DFT (r2SCAN) run on In2 O3 (Pbcn, No. 60) finished: computed Kane energy parameter of the lowest vertical band-to-band transition = 0.00 eV